compound, system, functional, remark, "Xe 3d5/2 core-level binding energy (CLBE, from the surface's pre-adsorption vacuum level, aligned to one measured peak) [eV]"
"fluorinated monoclinic HfO2(-111), with 18.3 F per nm²", "Xe atom (bonded to 2 F) of intact adsorbed XeF2, coverage 0.76 per nm²", r²SCAN ΔSCF on r²SCAN+rVV10 geometries, "its lab check passed, but had no case like this; the surface is metastable, as it has a lower form; a bond of the surface opens; less sure, as electrons probably drifted into a level that the hole pulls down", 679.73